Ti3Al (P63/mmc)
functional: N12
calculated energy band gap: 0.00 eV
experiment: band gap 0 eV (metallic, no gap)

Li3AuZn (C2/c)
functional: DFT (LDA)
calculated energy band gap: 0.00 eV